Computed values

PBE+D3(BJ) run on Ga4TeSe3 (P-3m1), P-3m1 order with 0% unlike pairs finished: theoretical density = 5.151 g cm⁻³, mean distance to the closest neighbouring atom = 2.492 Å, a = 3.856 Å, c-axis lattice parameter = 32.22 Å